- hydroxylated (010) surface of β-Ga$_2$O$_3$ with terminal and bridging OH densities of 5.8 and 5.8 nm⁻², respectively, reaction O-H* + GaMe3 → O-GaMe2* + CH4 (first ligand exchange), 1.37 nm² slab cell: RPBE//r2SCAN+rVV10 (remark: not checked against measurements) adsorption energy before reaction (negative if bound) 0.11 eV, E$_{rxn}$ (separated products vs. separated reactants) -0.91 eV, product-complex energy relative to the separated reactants (products adsorbed, not yet desorbed) -0.73 eV, energy needed to release the adsorbed product into the gas phase -0.18 eV